Formula  Symmetry  Case  Method  d_min(Al–Al) [Å]  d_min(Al–Zr) [Å]  d_min(Zr–Zr) [Å]
intermetallic Zr4Al3  P6/mmm  randomly distributed Zr_Al substitutional defects, 14% of Al sites, equivalent to 6.2 per 100 total lattice sites  DFT-PBEsol  2.61  2.71  2.53